Calculated properties

compound, symmetry, method, avg. distance from Ir to its 12 NNs [Å]
VPdIr₄, "C2/m, monoclinic", r2SCAN meta-GGA, 2.709